Computed values

[r2SCAN+rVV10 with HSE06 band edges] P63/mmc MoSe2(0001)/F-43m CdS(110) junction: valence offset (film less substrate) = 1.02 eV, conduction offset (film less substrate) = 0.31 eV
[r2SCAN+rVV10 with HSE06 band edges] P-3m1 Rb2PtC2(10-10)/P-4m2 CdZnTe2(100) [zincblende (110)] junction: valence offset (film less substrate) = 1.64 eV, conduction offset (film less substrate) = 1.60 eV
[r2SCAN+rVV10] I-42d ZnGeP2(110)/I-42d AgGaS2(110) junction (remark: this method missed its lab check): valence offset (film less substrate) = 0.58 eV, conduction offset (film less substrate) = 0.40 eV
[r2SCAN+rVV10 with HSE06 band edges] Fm-3m SrO(100) on P-3m1 La2O3(01-11): valence offset (film less substrate) = 0.28 eV, conduction offset (film less substrate) = -0.22 eV
[r2SCAN+rVV10 with HSE06 band edges] P-4m2 InGaAs2(112) [zincblende (110)]/I-42d ZnGeAs2(110) junction, fit 2 (remark: not checked against measurements): valence offset (film less substrate) = 0.02 eV, conduction offset (film less substrate) = -0.44 eV
[r2SCAN+rVV10 with HSE06 band edges] F-43m YNiSb(110)/P-4m2 Ga2AsP(112) [zincblende (110)] junction: valence offset (film less substrate) = 0.50 eV, conduction offset (film less substrate) = -0.86 eV
[r2SCAN+rVV10 with HSE06 band edges] Pca21 Bi2MoO6(100)/F-43m AlP(100) junction: valence offset (film less substrate) = -1.14 eV, conduction offset (film less substrate) = -0.35 eV
[r2SCAN+rVV10] I-42d CuInS2(110)/I-42d ZnSnP2(110) junction (remark: not checked against measurements): valence offset (film less substrate) = 0.18 eV, conduction offset (film less substrate) = -0.76 eV